Within DFT (r2SCAN), an O atom (bonded to 2 Ga and 1 Zn; 3.43 Å from the defect) at an O vacancy holding one H (charge +1; as H on metal; the missing O was bonded to 3 Ga; nearest metals Ga at 1.8 Å, Ga at 2.3 Å, Ga at 2.8 Å, Ga at 3.0 Å and Ga at 3.1 Å) in amorphous indium gallium zinc oxide with an atomic ratio of In:Ga:Zn = 1:4:1 (remark: such values missed their lab check; a learned potential made the glass) is found to have a C_Q(¹⁷O) of 5.15 MHz and an electric field gradient asymmetry parameter of 0.64.